When an O atom (bonded to 1 In and 2 Ga; 3.37 Å from the defect) at an O vacancy holding one H (charge -1; as H on metal; the missing O was bonded to 3 In and 1 Zn; nearest metals Zn at 1.6 Å, In at 1.9 Å, In at 2.4 Å, In at 2.4 Å and Ga at 3.5 Å) in InGaZnO4 in the amorphous phase is calculated with HSE06 on r²SCAN geometries (remark: such values missed their lab check; a learned potential made the glass; metals trap two of the electrons, and in HSE06 such forms are almost never as stable as charge +1), the ¹⁷O quadrupole coupling constant (C_Q) is 5.62 MHz.

When an O atom (bonded to 3 In and 1 Ga; 3.30 Å from the defect) at interstitial H (charge -1; as H on metal; nearest metals Zn at 1.7 Å, Ga at 1.9 Å, Zn at 2.6 Å, Ga at 2.9 Å and In at 3.0 Å) in a-In–Ga–Zn–O with cation ratio In:Ga:Zn = 1:2:1 is calculated with r2SCAN (remark: such values missed their lab check; a learned potential made the glass; usually not the lowest form at this charge; includes a lasting rearrangement of the glass), the ¹⁷O quadrupole coupling constant (C_Q) is -3.11 MHz and the ηQ is 0.82.

We ran HSE06 on r²SCAN geometries on an O atom (bonded to 3 Ga; 2.40 Å from the defect) (the lower in coupling of 2 such) at an O vacancy holding two H (charge 0; as two H on metals; the missing O was bonded to 4 Ga; nearest metals Ga at 1.8 Å, Ga at 2.1 Å, Ga at 2.2 Å, Ga at 2.3 Å and Ga at 3.2 Å) in amorphous Ga2O3 (remark: such values missed their lab check; a learned potential made the glass) and found that its ¹⁷O quadrupole coupling constant (C_Q) is -4.82 MHz.

When an O atom (bonded to 1 Ga and 2 Zn; 3.97 Å from the defect) at an O vacancy holding one H (charge +1; as H on metal; the missing O was bonded to 1 In and 3 Zn; nearest metals Zn at 1.7 Å, Zn at 1.9 Å, In at 2.2 Å, Zn at 2.5 Å and Ga at 3.6 Å) in amorphous In-Ga-Zn oxide (In:Ga:Zn = 1:1:4) is calculated with r2SCAN (remark: such values missed their lab check; a learned potential made the glass), the ¹⁷O quadrupole coupling constant (C_Q) is 5.32 MHz and the ηQ is 0.28.

We ran LAK on r²SCAN geometries on an O atom (bonded to 3 In; 3.02 Å from the defect) at interstitial H (charge +1; as a hydroxyl; nearest metals Zn at 2.5 Å, In at 2.6 Å, Ga at 2.6 Å, In at 2.7 Å and In at 3.0 Å) in a-In–Ga–Zn–O with cation ratio In:Ga:Zn = 4:1:1 (remark: such values missed their lab check; a learned potential made the glass) and found that its ¹⁷O quadrupole coupling constant (C_Q) is 2.96 MHz.

We ran r2SCAN on an O atom (bonded to 3 In and 1 Zn; 3.81 Å from the defect) at an O vacancy (charge 0; the missing O was bonded to 1 In, 1 Ga and 1 Zn; nearest metals Ga at 1.6 Å, Zn at 1.7 Å, In at 2.3 Å, In at 3.0 Å and Zn at 3.1 Å) in a-In–Ga–Zn–O with cation ratio In:Ga:Zn = 4:2:3 (remark: such values missed their lab check; a learned potential made the glass) and found that its ¹⁷O quadrupole coupling constant (C_Q) is 4.17 MHz and its ηQ is 0.14.

When an O atom (bonded to 3 In and 1 Zn; 3.24 Å from the defect) at interstitial H (charge -1; as H on metal; nearest metals In at 1.8 Å, In at 2.1 Å, Ga at 2.9 Å, In at 3.6 Å and In at 3.7 Å) in amorphous In-Ga-Zn oxide (In:Ga:Zn = 10:1:1) is calculated with r2SCAN (remark: such values missed their lab check; a learned potential made the glass; usually not the lowest form at this charge), the ¹⁷O quadrupole coupling constant (C_Q) is 2.98 MHz and the ηQ is 0.20.

We ran HSE06 on r²SCAN geometries on an O atom (bonded to 3 Ga; 3.80 Å from the defect) at an O vacancy holding one H (charge -1; as H on metal; the missing O was bonded to 3 Ga; nearest metals Ga at 2.1 Å, Ga at 2.2 Å, Ga at 2.3 Å, Ga at 3.1 Å and Ga at 3.7 Å) in a-InGaO (In:Ga = 1:5) (remark: such values missed their lab check; a learned potential made the glass; metals trap two of the electrons, and in HSE06 such forms are almost never as stable as charge +1; includes a lasting rearrangement of the glass) and found that its ¹⁷O quadrupole coupling constant (C_Q) is 5.57 MHz.

We ran LAK on r²SCAN geometries on an O atom (bonded to 3 In and 1 Zn; to 2 In and 2 Zn without the defect; 2.50 Å from the defect) at an O vacancy (charge +2; the missing O was bonded to 2 In and 2 Zn; nearest metals Zn at 1.9 Å, In at 2.2 Å, In at 2.3 Å, Zn at 2.6 Å and Ga at 3.2 Å) in a-In–Ga–Zn–O with cation ratio In:Ga:Zn = 5:1:6 (remark: such values missed their lab check; a learned potential made the glass; the sign means little, as η is near 1) and found that its ¹⁷O quadrupole coupling constant (C_Q) is 2.18 MHz.

We ran r2SCAN on an O atom (bonded to 2 Ga and 2 Zn; 3.27 Å from the defect) at an O vacancy holding one H (charge +1; as H on metal; the missing O was bonded to 1 Ga and 2 Zn; nearest metals Ga at 1.8 Å, Zn at 1.9 Å, Zn at 2.3 Å, Zn at 2.6 Å and Ga at 3.3 Å) in amorphous In-Ga-Zn oxide (In:Ga:Zn = 1:3:6) (remark: such values missed their lab check; a learned potential made the glass) and found that its ¹⁷O quadrupole coupling constant (C_Q) is 3.04 MHz and its ηQ is 0.87.

When an O atom (bonded to 1 In and 1 Ga at 1.79 to 2.06 Å) in a-In–Ga–Zn–O with cation ratio In:Ga:Zn = 2:3:1 (defect-free, quenched sample 2) is calculated with r2SCAN (remark: such values missed their lab check; a learned potential made the glass; the sign means little, as η is near 1), the ¹⁷O quadrupole coupling constant (C_Q) is -5.71 MHz and the ηQ is 0.92.

We ran LAK on r²SCAN geometries on an O atom (bonded to 1 In, 1 Ga and 1 Zn at 1.83 to 2.11 Å) in a-In–Ga–Zn–O with cation ratio In:Ga:Zn = 2:1:1 (defect-free, quenched sample 4) (remark: such values missed their lab check; a learned potential made the glass) and found that its ¹⁷O quadrupole coupling constant (C_Q) is -4.27 MHz.

We ran LAK on r²SCAN geometries on an O atom (of a hydroxyl; neighbours Ga at 1.90 Å (which has 4 O), Ga at 1.96 Å (4 O); H at 0.995 Å; 0.99 Å from the defect) at an O vacancy holding two H (charge +2; as one H on metal and a hydroxyl; the missing O was bonded to 2 In and 1 Ga; nearest metals Ga at 1.9 Å, In at 2.1 Å, In at 2.2 Å, Ga at 3.2 Å and Ga at 3.2 Å) in a-In–Ga–Zn–O with cation ratio In:Ga:Zn = 1:3:2 (remark: such values missed their lab check; a learned potential made the glass) and found that its ¹⁷O quadrupole coupling constant (C_Q) is 6.16 MHz and its ηQ is 0.47.

We ran LAK on r²SCAN geometries on an O atom (bonded to 3 In at 2.09 to 2.16 Å) in a-InZnO (In:Zn = 5:1) (defect-free, quenched sample 2) (remark: such values missed their lab check; a learned potential made the glass) and found that its ¹⁷O quadrupole coupling constant (C_Q) is -1.73 MHz.

When an O atom (bonded to 1 Ga and 3 Zn; 2.99 Å from the defect) at interstitial H (charge -1; as H on metal; nearest metals Ga at 1.6 Å, Zn at 1.8 Å, Zn at 2.8 Å, Ga at 2.9 Å and Ga at 2.9 Å) in a-GaZnO (Ga:Zn = 1:2) is calculated with LAK on r²SCAN geometries (remark: such values missed their lab check; a learned potential made the glass; usually not the lowest form at this charge), the ¹⁷O quadrupole coupling constant (C_Q) is -2.29 MHz.

When an O atom (bonded to 4 In; 3.85 Å from the defect) at interstitial H (charge -1; as a hydroxyl; nearest metals In at 2.6 Å, In at 2.6 Å, In at 3.2 Å, Ga at 3.2 Å and In at 3.3 Å) in a-InGaO (In:Ga = 3:1) is calculated with r2SCAN (remark: such values missed their lab check; a learned potential made the glass; it may ionize in a larger cell; metals trap two of the electrons, and in HSE06 such forms are almost never as stable as charge +1), the ¹⁷O quadrupole coupling constant (C_Q) is 2.30 MHz and the ηQ is 0.86.

When an O atom (neighbours Ga at 1.90 Å (which has 4 O), Zn at 1.96 Å (3 O), Zn at 2.11 Å (5 O), In at 2.14 Å (5 O); 2.59 Å from the defect) at an O vacancy holding one H (charge +1; as H on metal; the missing O was bonded to 2 In and 2 Zn; nearest metals Zn at 2.0 Å, In at 2.1 Å, In at 2.4 Å, Zn at 2.6 Å and Zn at 3.1 Å) in a-In–Ga–Zn–O with cation ratio In:Ga:Zn = 3:1:1 is calculated with r2SCAN (remark: such values missed their lab check; a learned potential made the glass), the ¹⁷O quadrupole coupling constant (C_Q) is 2.71 MHz and the ηQ is 0.23.

We ran r²SCAN with semicore states on an O atom (bonded to 2 In, 1 Ga and 1 Zn at 2.07 to 2.25 Å) in a-In–Ga–Zn–O with cation ratio In:Ga:Zn = 1:4:1 (defect-free, quenched sample 1) (remark: such values missed their lab check; a learned potential made the glass) and found that its ¹⁷O quadrupole coupling constant (C_Q) is -1.64 MHz.

We ran HSE06 on r²SCAN geometries on an O atom (bonded to 1 Ga and 2 Zn; 3.35 Å from the defect) at an O vacancy holding one H (charge -1; as H on metal; the missing O was bonded to 1 In, 1 Ga and 2 Zn; nearest metals Zn at 1.9 Å, Zn at 1.9 Å, In at 2.5 Å, Ga at 2.9 Å and In at 3.4 Å) in a-In–Ga–Zn–O with cation ratio In:Ga:Zn = 1:1:2 (remark: such values missed their lab check; a learned potential made the glass; it may ionize in a larger cell; metals trap two of the electrons, and in HSE06 such forms are almost never as stable as charge +1; includes a lasting rearrangement of the glass) and found that its ¹⁷O quadrupole coupling constant (C_Q) is -3.28 MHz.

We ran HSE06 on r²SCAN geometries on an O atom (neighbours Zn at 1.94 Å (which has 4 O), Zn at 1.96 Å (3 O), Zn at 2.16 Å (5 O), In at 2.27 Å (6 O); 2.52 Å from the defect) at an O vacancy (charge +2; the missing O was bonded to 1 In and 3 Zn; nearest metals Zn at 2.1 Å, In at 2.2 Å, Zn at 2.3 Å, Zn at 2.4 Å and In at 3.4 Å) in a-InZnO (In:Zn = 1:3) (remark: such values missed their lab check; a learned potential made the glass; includes a lasting rearrangement of the glass) and found that its ¹⁷O quadrupole coupling constant (C_Q) is 3.73 MHz and its ηQ is 0.59.

When an O atom (bonded to 3 In; 3.61 Å from the defect) at an O vacancy holding two H (charge +2; as one H on metal and a hydroxyl; the missing O was bonded to 4 In; nearest metals In at 2.1 Å, In at 2.2 Å, In at 2.7 Å, In at 3.1 Å and In at 3.5 Å) in a-InZnO (In:Zn = 2:1) is calculated with LAK on r²SCAN geometries (remark: such values missed their lab check; a learned potential made the glass), the ¹⁷O quadrupole coupling constant (C_Q) is 1.91 MHz.

We ran LAK on r²SCAN geometries on an O atom (bonded to 2 In and 1 Ga; 3.16 Å from the defect) at interstitial H (charge +1; as a hydroxyl; nearest metals In at 2.6 Å, In at 2.6 Å, In at 2.7 Å, In at 3.1 Å and In at 3.3 Å) in a-In–Ga–Zn–O with cation ratio In:Ga:Zn = 3:1:2 (remark: such values missed their lab check; a learned potential made the glass) and found that its ¹⁷O quadrupole coupling constant (C_Q) is 6.45 MHz.

We ran HSE06 on r²SCAN geometries on an O atom (bonded to 1 In and 2 Ga; 3.62 Å from the defect) at interstitial H (charge +1; as a hydroxyl; nearest metals Ga at 2.5 Å, Ga at 2.5 Å, Ga at 2.7 Å, Ga at 3.3 Å and Ga at 3.5 Å) in a-InGaO (In:Ga = 1:2) (remark: such values missed their lab check; a learned potential made the glass) and found that its ¹⁷O quadrupole coupling constant (C_Q) is 5.46 MHz.

When an O atom (bonded to 3 Ga at 1.83 to 2.05 Å) (the lower in coupling of 2 such) in a-InGaO (In:Ga = 1:1) (defect-free, quenched sample 3) is calculated with r2SCAN (remark: such values missed their lab check; a learned potential made the glass), the ¹⁷O quadrupole coupling constant (C_Q) is 4.75 MHz and the ηQ is 0.37.

We ran r2SCAN on an O atom (bonded to 2 In and 2 Zn at 1.90 to 2.21 Å) in a-InZnO (In:Zn = 1:1) (defect-free, quenched sample 1) (remark: such values missed their lab check; a learned potential made the glass) and found that its ¹⁷O quadrupole coupling constant (C_Q) is 2.76 MHz and its ηQ is 0.68.

We ran LAK on r²SCAN geometries on an O atom (bonded to 2 In and 2 Zn; 2.32 Å from the defect) at interstitial H (charge -1; as a hydroxyl; nearest metals Zn at 2.4 Å, Zn at 2.6 Å, In at 2.7 Å, In at 2.7 Å and Zn at 2.8 Å) in a-In–Ga–Zn–O with cation ratio In:Ga:Zn = 2:1:3 (remark: such values missed their lab check; a learned potential made the glass; it may ionize in a larger cell; metals trap two of the electrons, and in HSE06 such forms are almost never as stable as charge +1; includes a lasting rearrangement of the glass) and found that its ¹⁷O quadrupole coupling constant (C_Q) is 2.59 MHz.

When an O atom (bonded to 3 In and 1 Ga; to 2 In and 1 Ga without the defect; 3.74 Å from the defect) at interstitial H (charge -1; as a hydroxyl; nearest metals In at 2.6 Å, In at 2.6 Å, In at 2.8 Å, Zn at 3.1 Å and In at 3.2 Å) in amorphous In-Ga-Zn oxide (In:Ga:Zn = 2:2:1) is calculated with LAK on r²SCAN geometries (remark: such values missed their lab check; a learned potential made the glass; metals trap two of the electrons, and in HSE06 such forms are almost never as stable as charge +1; includes a lasting rearrangement of the glass), the ¹⁷O quadrupole coupling constant (C_Q) is -4.36 MHz.

We ran r2SCAN on an O atom (bonded to 2 In and 2 Zn; 2.75 Å from the defect) at interstitial H (charge -1; as a hydroxyl; nearest metals Zn at 2.5 Å, In at 2.6 Å, Ga at 2.6 Å, Zn at 2.6 Å and Zn at 2.7 Å) in a-In–Ga–Zn–O with cation ratio In:Ga:Zn = 2:1:2 (remark: such values missed their lab check; a learned potential made the glass; it may ionize in a larger cell; metals trap two of the electrons, and in HSE06 such forms are almost never as stable as charge +1) and found that its ¹⁷O quadrupole coupling constant (C_Q) is 2.32 MHz and its ηQ is 0.57.

We ran HSE06 on r²SCAN geometries on an O atom (bonded to 3 Ga; 2.59 Å from the defect) at an O vacancy (charge 0; the missing O was bonded to 1 Ga and 2 Zn; nearest metals Zn at 1.3 Å, Ga at 1.8 Å, Zn at 2.8 Å, Ga at 3.0 Å and Zn at 3.1 Å) in a-GaZnO (Ga:Zn = 2:1) (remark: such values missed their lab check; a learned potential made the glass; includes a lasting rearrangement of the glass) and found that its ¹⁷O quadrupole coupling constant (C_Q) is 5.19 MHz.

When an O atom (bonded to 3 In and 1 Zn; 3.70 Å from the defect) at interstitial H (charge -1; as H on metal; nearest metals In at 2.0 Å, In at 2.0 Å, Zn at 2.4 Å, Zn at 2.8 Å and In at 3.6 Å) in amorphous In-Ga-Zn oxide (In:Ga:Zn = 5:1:3) is calculated with HSE06 on r²SCAN geometries (remark: such values missed their lab check; a learned potential made the glass; usually not the lowest form at this charge; the sign means little, as η is near 1), the ¹⁷O quadrupole coupling constant (C_Q) is -2.40 MHz.

We ran HSE06 on r²SCAN geometries on an O atom (neighbours Ga at 1.81 Å (which has 5 O), Ga at 1.83 Å (4 O), Zn at 1.92 Å (4 O); 3.01 Å from the defect) at an O vacancy holding one H (charge -1; as H on metal; the missing O was bonded to 2 Ga and 1 Zn; nearest metals Ga at 1.7 Å, Zn at 1.8 Å, Ga at 2.5 Å, Zn at 3.1 Å and Zn at 3.3 Å) in a-GaZnO (Ga:Zn = 1:5) (remark: such values missed their lab check; a learned potential made the glass; metals trap two of the electrons, and in HSE06 such forms are almost never as stable as charge +1) and found that its ¹⁷O quadrupole coupling constant (C_Q) is 4.13 MHz and its ηQ is 0.46.

When an O atom (bonded to 4 Zn at 1.93 to 2.01 Å) in amorphous In-Zn oxide (In:Zn = 1:5) (defect-free, quenched sample 1) is calculated with LAK on r²SCAN geometries (remark: such values missed their lab check; a learned potential made the glass), the ¹⁷O quadrupole coupling constant (C_Q) is -1.52 MHz.